First-principles data

Sn at the Σ7 symmetric tilt GB with (321) boundary plane and [1̄11] rotation axis in fcc Ir, Ir substitutional site, 0.5 Å off the boundary plane, 1 solute/0.83 nm² by r²SCAN (remark: this method missed its lab check) => solute segregation energy, referenced to a substitutional site in bulk Ir (negative values favour segregation) -0.42 eV
interfacial Zn in the Ir(111)/N-TiN(111) coincidence interface (N-terminated TiN), 1 solute per 1.02 nm², 16:13 surface unit cell match, twist angle 13.9°, TiN strain 0.8% and 0.8% by r²SCAN (remark: not checked against measurements; an idealized interface, with no sites tried inside the TiN) => segregation energy at the preferred site with respect to the substitutional position in bulk Ir (negative = exothermic) -0.84 eV